β-Li₃AsO₄, +1.5% biaxial strain in the (001) plane | HSE06@PBE | calculated lowest direct band-gap energy E_dir: 6.099 eV
LiAgGeO₃ (Pmm2, No. 25), +1% uniaxial strain along [001] | HSE06@PBE | calculated electronic band gap: 1.96 eV
TaVSi₄ (P2, No. 3), +2% biaxial strain in the (001) plane | LDA | density of states N(E) averaged over approximately E_F ± 0.4 eV: 0.401 states/eV per atom | average in-plane stress (tensile positive): 8.858 GPa
CdZnW₂O₈ (P2, No. 3), -2% biaxial strain in the (001) plane | PBEsol | distance from O to its farthest first-shell neighbor: 2.409 angstrom | lattice strain perpendicular to the (001) planes: 1.796 %